Simulation summary

[HSE06] ordered Mg₀.₅Zn₀.₅O [Pmc2₁], point defect Ta_Zn, alloy with ordered site occupancies (remark: a lower state may be missing): emission width at 300 K (hole capture at charge +2) = 0.43 eV